DFT results

r2SCAN+rVV10 with HSE06 band edges + a hydrogenic model with r2SCAN's band mass gives a F substitutional on S in rock-salt PbS (optimal growth conditions for doping, F at -3.89 eV and S at -1.34 eV on a chemical-potential scale where the pure elements are 0) (remark: not checked against measurements) a formation energy with Fermi level at valence band top (charge 0) of 0.91 eV.

rev-vdW-DF2 predicts that chd* → cyclo[CH2CHCHCHCHCH]* + H* over molybdenum (110) precovered with 3.6 N(CH3)2 adsorbates per nm² (1.12 nm² cell, chd: 1,3-cyclohexadiene) (remark: the layer rearranges into a higher form than its reference, and a lower one may exist) has a C-H distance in the transition state (breaking bond) of 1.49 Å, a magnitude of the transition state's imaginary frequency (rigid slab) of 787 cm-1, a net Bader charge on the adsorbate in the transition state of -1.19 e and a zero-point correction to the forward barrier of -0.12 eV.

DD-PBE0 on HSE06 geometries predicts that Ba on Hf's site next to W on Hf's site in monoclinic HfO2 [P21/c] (charge -1, spin 1/2, about C1 symmetry, nucleus: O with 1 W at 2.11 Å and 3 Hf at 2.20 to 2.30 Å, 2.11 Å from the atom with the most spin) (remark: the sign means little, as η is near 1) has a quadrupole coupling eQVzz/h of ¹⁷O of -1.54 MHz.

r2SCAN+rVV10 gives the band of the C-C stretch of CH bonded to two C and Ru (mixed with the bend of CH bonded to two C and two Ru; the 2nd highest in wavenumber of 4 such; one mode per cell) at the reacting site after the step RuCp2 → C10H9Ru* + H* (RuCp2 dissociates at a C-H bond of a ring) on bare ruthenium (0001) substrate (1.0 nm² supercell) (remark: such values missed their lab check in r2SCAN+rVV10; the product may have lower forms) a harmonic wavenumber of 1306 cm-1 and a harmonic wavenumber with D in place of H of 1218 cm-1.